Formula, Theory, Remark, Result
cyclo[C(CHCH)CCHCHCHCH]_ads → cyclo[C(CHCH)CCCHCHCH]_ads + H_ads at the molybdenum (321) surface, harmonic transition-state theory on RPBE//rev-vdW-DF2, -, "log10(k1/s⁻¹), forward step, T = 200 °C 12.4; log10(k1/s⁻¹), forward step, T = 300 °C 12.6; log10(k1/s⁻¹), forward step, T = 400 °C 12.7; log10 of the reverse reaction rate per site in s⁻¹ at unit coverages and 300 °C 2.6"
RuCl4* dissociation to RuCl3* + Cl* at the (0001) surface of ruthenium, harmonic transition-state theory on optB88-vdW//rev-vdW-DF2, the same calculation in rev-vdW-DF2 missed its lab check on barriers; it probably has a faster way to split; further bonds break past the saddle, "log10(k1/s⁻¹), forward step, T = 200 °C 10.3; log10(k1/s⁻¹), forward step, T = 300 °C 10.8; log10(k1/s⁻¹), forward step, T = 400 °C 11.1; log10 of the reverse reaction rate per site in s⁻¹ at unit coverages and 300 °C 9.2; log10 of the reaction probability per gas-surface collision at 300 °C 0.0"